DFT results

formula  symmetry  case  functional  remark  result
the reactant complex of the gas-phase ligand exchange WO(CH3)Cl3 + Al(CH3)3 → WO(CH3)2Cl2 + Al(CH3)2Cl  -  singlet  ωB97X-V  -  O–Al bond length (additional bond between the reactants) 2.16 angstrom; O–Al Mayer BO (additional inter-reactant bond) 0.25; net Hirshfeld charge on the first reactant moiety 0.23 e
aqueous acid attack by H3O⁺ on cluster-modeled InAs (In(OH)2(H2O)-AsH2) with hydrolytic In-As bond rupture  -  4 further explicit waters, etchant at 1 mol/L, hydrolysis  B3LYP-D4/C-PCM  this method missed its lab check; the metal has fewer neighbors than in many solids, so may react far more easily than its film; the metal may hold too few waters; ωB97M-V's barriers on metals are below measured ones  Gibbs free energy increase at 25 °C between the two points that define the ωB97M-V barrier 92.9 kJ/mol
monoclinic zirconium oxide  P21/c  nearest-neighbor Ca_{Zr}–F_{O} pair, charge 0, spin 1/2, on the O site with 3 Zr at a mean 2.09 Å, about C1 symmetry, nucleus: F with 2 Zr at 2.11 to 2.25 Å and 1 Ca at 2.23 Å, part of the defect, 2.95 Å from the atom with the most spin  r2SCAN on HSE06 geometries  this charge is never the stable one; in a test radical the isotropic part was over 25% off the all-electron value  isotropic ¹⁹F hyperfine coupling constant -0.38 MHz; anisotropic hf coupling A_aniso of ¹⁹F (A∥ = A_iso + 2A_aniso) 2.97 MHz
Os  P63/mmc  V migration by the vacancy mechanism, on Os's site, paired with a vacancy of Os  PBEsol on r2SCAN geometries  the same calculation in r2SCAN missed its lab check on differences between solutes  activation energy for diffusion including vacancy formation, thermal equilibrium vacancies 6.66 eV; activation energy of diffusion at a fixed vacancy concentration 3.18 eV
GeH3F + HF → GeH2F2 + H2 (gas-phase protonolysis)  -  -  ωB97X-D3(BJ)  -  entropy of activation at 298 K with respect to the free reactants (singlet channel, 1 bar standard state) -129.7 J/(mol K); zero-point vibrational energy contribution to the enthalpy of activation from separated reactants along the singlet path -0.1 kJ/mol
rutile (titanium(IV) oxide)  -  Fe_{Ti} defect, net spin 4 μB at charge +2 and 3 μB at charge +1  HISS  one charge is never the lowest (negative U); the spin is unsure; a lower electronic state was found; depends on the cell's size; the host also self-traps holes; such values missed their lab check  vertical valence-band-to-defect transition energy, initial charge +2 2.04 eV
amorphous In-Ga oxide (In:Ga = 1:1)  -  Ga atom (neighbours O at 1.85, 1.91 and 1.93 Å; H at 1.57 Å; nearest metal Ga at 3.00 Å; 1.57 Å from the defect) at an O vacancy holding one H (charge +1; as H on metal; the missing O was bonded to 1 In and 2 Ga; nearest metals Ga at 1.9 Å, In at 2.3 Å, Ga at 2.8 Å, In at 3.5 Å and In at 3.6 Å)  HSE06 on r2SCAN geometries  such values missed their lab check; a learned potential made the glass  gallium-71 quadrupolar coupling C_Q -28.3 MHz; ηQ 0.24
Si at the Σ13 (431)[-111] symmetric tilt grain boundary in fcc Cu  -  one solute atom per 0.98 nm²  DFT-PBEsol  only its sign in r2SCAN was checked against measurements  Δ(2γ_int) per solute atom in the Rice-Wang model, solute at its most stable site on either fracture surface (negative = embrittling) -0.05 eV
first transition state in the aqueous cleavage of the Ga-O bond of Ga(OH)2(H2O)-OSi(OH)3 (a cluster model of a silicate of Ga) by H2O2 (keeping its O-O bond)  -  3 further explicit waters, etchant at 1 mol/L, a path on which the metal first binds the new group; at this point: Ga-O forms  ωB97M-V/SMD//B3LYP-D4  -  Ga-O Wiberg bond order (bond to the leaving group) 0.58; IAO-derived charge of the gallium center 1.36 e; leaving-oxygen IAO charge -1.00 e; Wiberg bond order of the Ga–O bond being formed 0.10
combined attack of HF and H3O⁺ on a SiH3-GeH3 cluster representing SiGe with Si–Ge bond rupture in aqueous medium  -  3 further explicit waters, etchant at 1 mol/L, its parts already together, an alternative to the lowest path found, associative path  PBE0-D3(BJ)/SMD//B3LYP-D4  this method missed its lab check; ωB97M-V's barriers for Ge and SiGe are far above those from measured etch rates  Gibbs energy of activation at 25 °C taken as the largest increase from the reactants or any preceding minimum 128.8 kJ/mol
θ-aluminium oxide  -  nearest-neighbor Hf_{Al}–V_{Al} pair, in its lowest form at each charge  DFT-r2SCAN  the spin is unsure; not checked against measurements  relaxation volume ΔV_rel of the 0 charge state 6.3 Å^3
H/Ru(0001) (1 ML, fcc hollow)  -  surface Ru atom (bonded to 4 H and 9 Ru, and to Si of the adsorbate; 0.3 Å above the adsorbate-free surface's top heavy atom; one of 2 alike) beside intact adsorbed SiH3(NMe2), coverage 0.99 per nm²  PBEsol ΔSCF on r2SCAN+rVV10 geometries  its lab check passed, but had no case like this  binding energy of the Ru 3d5/2 photoemission line (zero at the Fermi level, calibrated using one measured line) 279.92 eV; Ru 3d5/2 core-level shift with respect to the substrate line -0.07 eV
amorphous Ga-Zn oxide (Ga:Zn = 1:5)  -  O atom (bonded to 4 Zn; 3.58 Å from the defect) at an O vacancy holding one H (charge +1; as H on metal; the missing O was bonded to 2 Ga and 1 Zn; nearest metals Ga at 1.9 Å, Ga at 2.0 Å, Zn at 2.6 Å, Zn at 3.0 Å and Zn at 3.4 Å)  DFT-r2SCAN  not checked against measurements; a learned potential made the glass; without the cell's charged background, about 0.2 eV higher per unit of positive charge; with the core hole its sign may differ  initial-state ΔBE(O 1s) vs. the O mean in the defect-free film -0.18 eV; initial-state contribution to the O 1s binding energy shift, referenced to the same atom with no defect present 0.32 eV
CH3CHO* → CH3CO* + H* on the Al-terminated NiAl(100) surface  -  -  harmonic transition-state theory on RPBE//rev-vdW-DF2  -  log10 kf(200 °C) in s⁻¹ 8.7; log10 kf(300 °C) in s⁻¹ 9.5; log10 kf(400 °C) in s⁻¹ 10.1; 300 °C reverse rate constant per site at unit coverages, log10(k/s⁻¹) 6.1; log10 of the fraction of gas-phase collisions with the surface that lead to reaction at 300 °C 0.0
gaseous CoMe(CO)3  -  name: tricarbonyl(methyl)cobalt  ωB97M-V//ωB97X-D3(BJ)  not checked against measurements; unsure, as CCSD(T) disagrees; the double hybrid and the other functionals disagree; a ground state's spin is unsure  IP_vert 7.48 eV; ionization energy (adiabatic) 7.05 eV
Cu2O (dicopper oxide)  Pn-3m  Ag_{i} defect  DFT-HSE06  a lower state may be missing; spin-orbit coupling matters here, and is left out; less sure for a partly filled d or f shell; this method missed its lab check  E(+1/0) - E_VBM 1.40 eV; E_CBM - E(+1/0) 0.63 eV
bilayer of GaSe-type Ga2SSe (S-Ga-Ga-Se from the bottom) on PtSe2 in AbC AccA stacking  -  sites lettered from the bottom, anions in capitals, strained to a common lattice  r2SCAN+rVV10  not checked against measurements  calculated bandgap 1.5 eV
reaction MoH2(EtCp)2* + O* → MoH2(cyclo[C(CH2CH2)CHCHCHCH])(EtCp)* + OH* on Mo(110) precovered with 9.1 O per nm²  -  1.75 nm² cell  harmonic transition-state theory on r2SCAN+rVV10//rev-vdW-DF2  the same calculation in rev-vdW-DF2 missed its lab check on clean surfaces' barriers; an adsorbate's ring lies on the surface, and has nearly left its metal; may be too fast, as any rise to the separated fragments isn't counted  log10 k_fwd (s⁻¹ per site, unit coverages) at 200 °C -14.5; log10 k_fwd (s⁻¹ per site, unit coverages) at 300 °C -10.0; log10 k_fwd (s⁻¹ per site, unit coverages) at 400 °C -6.9
hexagonal gallium mononitride  -  nearest-neighbor Cd_{Ga}–Zn_{Ga} pair, charge 0, spin 1, about C1 symmetry, nucleus: Ga with 4 N at 1.94 to 1.95 Å, 4.77 Å from the atom with the most spin  DD-PBE0 on HSE06 geometries  the isotropic part lacks core polarization  gallium-69 contact hyperfine constant -34.9 MHz; b(⁶⁹Ga) (axial hf term, A∥ = a + 2b) 0.60 MHz
(2×1)-reconstructed Ge(100) carrying one F on every dimer atom  -  etch step (*Ge)GeF3 + Br(g) → *Ge• + GeBrF3(g) (Br• breaking the last Ge-Ge back bond; once the site has reacted with 2 F2), 1.28 nm² cell  HSE06-D3(BJ)//r2SCAN+rVV10  this method missed its lab check on barriers; a barrierless path may exist; any barrier to the etchant's arrival is left out; its electronic state is in doubt; other bonds change too; semilocal DFT tends to lower or remove radicals' barriers; the saddle covers only a later part of the step; the saddle covers only part of the step  ETS − E_products(ads) 0.52 eV
amorphous In-Ga-Zn-O (In:Ga:Zn = 5:1:6)  -  O atom (bonded to 2 In and 2 Zn; 3.59 Å from the defect) at interstitial H (charge +1; as a hydroxyl; nearest metals Zn at 2.4 Å, Ga at 2.6 Å, Zn at 2.6 Å, Zn at 2.7 Å and In at 2.8 Å)  DFT-r2SCAN  such values missed their lab check; a learned potential made the glass  ¹⁷O quadrupole coupling constant (C_Q) 1.80 MHz; ηQ 0.68
Ga vacancy near the interface of Si3N4 on polar Al0.25Ga0.75N  -  3.2 Å into the Al0.25Ga0.75N from interface 1, the metal face, (0001), of Al0.25Ga0.75N against Si3N4  HISS  one site in one model; the same calculation in HSE06 missed its lab check  trap energy ET − EV for the 0/-1 transition, with respect to the Al0.25Ga0.75N valence band 2.07 eV; trap energy ET − EV for the -1/-2 transition, with respect to the Al0.25Ga0.75N valence band 2.43 eV; trap energy ET − EV for the -2/-3 transition, with respect to the Al0.25Ga0.75N valence band 2.87 eV
fluorinated bixbyite Y2O3(111) (3.1 bridging F/nm²) after adsorption of 0.5 HF/nm²  -  1.94 nm² cell  r2SCAN+rVV10  from a provisional projection  mean ICOHP per H-O bond, added H with 1 O neighbors -9.37 eV; mean H-O bond order (ICOBI) for added H bonded to 1 O 0.82
amorphous indium-zinc oxide (1:2 In:Zn)  -  O atom (bonded to 1 In and 2 Zn; 3.33 Å from the defect) at an O vacancy holding one H (charge -1; as H on metal; the missing O was bonded to 5 Zn; nearest metals Zn at 1.8 Å, Zn at 1.9 Å, Zn at 2.1 Å, Zn at 2.2 Å and Zn at 2.3 Å)  HSE06 on r2SCAN geometries  such values missed their lab check; a learned potential made the glass; it may ionize in a larger cell; metals trap two of the electrons, and in HSE06 such forms are almost never as stable as charge +1  ¹⁷O quadrupole coupling constant (C_Q) 5.01 MHz